Crystal  Symmetry  System  Theory  Remark  ω_max(Γ) [cm^-1]
BaSnP2O8  C2/m  -  r²SCAN  without LO-TO splitting  1187
Ga2BP3  Imm2  ε_biax = +3% in the (001) plane, all other strains zero  PBEsol  without LO-TO splitting  650
ScLaCrGa6  F-43m  -  PET-OMat-S (machine-learned potential)  without LO-TO splitting  262
GeSi2  C2/m  ε_biax = +3% in the (001) plane, all other strains zero  GFN1-xTB (tight binding)  without LO-TO splitting  377
Hf3Si4Ge7  Cm  -  PET-OMat-S (machine-learned potential)  without LO-TO splitting  347
CrRuAs2  Pmc21  -  MACE-MPA-0 (machine-learned potential)  without LO-TO splitting  226
Sc2YN3  C2/m  -  PBE  without LO-TO splitting  599
ordered Sn0.5Si0.5O2  P21  -  MACE-MPA-0 (machine-learned potential)  without LO-TO splitting  1112